Simulation summary

When the reaction CH3* + H* → CH4(g) (recombinative desorption) at the two atoms of one dimer (Ge-CH3 and Ge-H) on Si(001) 2×1 surface without co-adsorbates (2.36 nm² cell) is calculated with transition-state theory on HSE06-D3(BJ)//r²SCAN+rVV10 (remark: r2SCAN+rVV10 missed its lab check on barriers; a higher saddle may lie on the way; other bonds change too; the surface rearranged as it relaxed), the log10(k/s⁻¹) at 400 °C is -2.8, the log10(k/s⁻¹) at 600 °C is 1.0, the log10(k/s⁻¹) at 800 °C is 3.4 and the log10(k/s⁻¹) at 1000 °C is 5.0.
When the reaction SiH2Cl2(g) → SiH2Cl* + Cl* (dissociative adsorption; the two halves go to the two atoms of one dimer) at whichever two nearby dimer atoms give the lowest path (bare Si and bare Si) on adsorbate-free Si(001)-(2×1) strained biaxially by +1.5% in the surface plane (2.44 nm² cell) is calculated with transition-state theory on rev-vdW-DF2//r²SCAN+rVV10 (remark: r2SCAN+rVV10 missed its lab check on barriers; a barrierless path may exist), the log10 of the rate coefficient in s⁻¹ for crossing the barrier out of the adsorbed state at 800 °C is 11.2 and the log10 of the rate coefficient in s⁻¹ for crossing the barrier out of the adsorbed state at 1000 °C is 11.3.
When the reaction O-H* + Cu(dmap)2 → O-Cu(dmap)* + Hdmap (first ligand exchange; dmap = 1-dimethylamino-2-propoxo) on α-cristobalite SiO2(101) with 4.9 single silanols per nm² (1.63 nm² cell) is calculated with transition-state theory on rev-vdW-DF2//r²SCAN+rVV10 (remark: r2SCAN+rVV10 missed its lab check on barriers; the products lie above the transition state), the log10 of the rate coefficient in s⁻¹ for crossing the barrier out of the adsorbed state at 100 °C is 12.0.
When the reaction SiH2Cl2(g) → SiHCl2* + H* (dissociative adsorption) at the two atoms of one dimer (bare Si and bare Si) on clean Si(001)-(2×1) with a subsurface As atom under the reaction site (2.36 nm² cell) is calculated with transition-state theory on rev-vdW-DF2//r²SCAN+rVV10 (remark: r2SCAN+rVV10 missed its lab check on barriers), the log10 of the rate coefficient in s⁻¹ for crossing the barrier out of the adsorbed state at 800 °C is 10.7.
We ran transition-state theory on HSE06-D3(BJ)//r²SCAN+rVV10 on the etch step (*N)2GeF2 + HF(g) + H2O(g) → (*N)GeF3···*NH + H2O(g) (HF adding across the Ge-N back bond, with H2O as the proton's relay; once the site has reacted with 1 HF; Ge in place of the reacting Si atom; the site also has a dative bond to *NH2) on (0001) surface of β-Si3N4 terminated by NH2 (6.0 nm⁻²) and NH (6.0 nm⁻²) (1.50 nm² cell) (remark: r2SCAN+rVV10 missed its lab check on barriers; a lower adsorbed state, with the proton already passed, may exist) and found that its common logarithm of the rate coefficient in s⁻¹ for crossing the barrier from the adsorbed state at 25 °C is -1.3, its common logarithm of the rate coefficient in s⁻¹ for crossing the barrier from the adsorbed state at 250 °C is 4.0 and its common logarithm of the rate coefficient in s⁻¹ for crossing the barrier from the adsorbed state at 600 °C is 6.8.
When the etch step *WO2Cl + *Cl → WO2Cl2(g) (the W is an adatom, and takes Cl from the terrace) on W(110) with 3.5×10¹⁴ Cl/cm² on its terrace (1.13 nm² cell) is calculated with transition-state theory on r²SCAN+rVV10 (remark: not checked against measurements; the products lie above the transition state), the log10(k/s⁻¹) for barrier crossing at 25 °C is 4.1, the log10(k/s⁻¹) for barrier crossing at 250 °C is 7.8 and the log10(k/s⁻¹) for barrier crossing at 600 °C is 9.7.